Calculated properties

Compound  Space group  Functional  Volume [Å³ per atom]
monoclinic YAu3Al3  P21/m, monoclinic  r2SCAN  19
monoclinic C30H32Cl2Cu2N6O2S2  C2/m, monoclinic  r²SCAN+rVV10  10
tetragonal Ca2Ag4ZnGa3  P-4m2, tetragonal  r2SCAN  20
monoclinic MnSc2CrO6  P21/c, monoclinic  r²SCAN+U  10
monoclinic Cs2RuF8  C2/m, monoclinic  r2SCAN  22
tetragonal CaRh4Si3  P4/mmm, tetragonal  r2SCAN  16
monoclinic LiCl3  P21/m, monoclinic  r²SCAN+rVV10  22
Ba4Bi2O  I4/mmm  r²SCAN+rVV10  37
triclinic CsPuHBr6  P1, triclinic  r²SCAN+rVV10  36
Li4RaB2N4  C2/c  r2SCAN  12
Rb2Np(PO4)2  P-3  r2SCAN  18
monoclinic CrHf2S4  C2/m, monoclinic  r2SCAN  19
tetragonal KBeAsO4  I-4, tetragonal  r2SCAN  14
monoclinic C11H14ClNO2  P21, monoclinic  r²SCAN+rVV10  9
orthorhombic Sr2PtAgAl4  Amm2, orthorhombic  r2SCAN  23
SrMg(SO4)2  R-3  r2SCAN  12